Simulation summary

Crystal	System	Theory	Remark	Reaction energy for uptake of the ligand [eV]
GaF3(01-12) with one added GaF3 unit	reaction Ga* + F* + Hacac(g) → Ga(acac)* + HF(g) at the added Ga atom (originally bonded to 6 F), 2.01 nm² cell	rev-vdW-DF2//r2SCAN+rVV10	not checked against measurements	-0.68
α-AlF3(01-12) at its fivefold site	reaction Al(CH3)2* + F* + Al(CH3)3(g) → Al(CH3)3* + AlF(CH3)2(g) at a top Al atom (originally bonded to 5 F), 1.92 nm² cell	r2SCAN+rVV10	not checked against measurements; a state may be metastable; includes a rearrangement of the surface	0.88